DFT results

According to HSE06 hybrid DFT, Hf4As8O27 [P1] has a calculated band gap of 4.3 eV.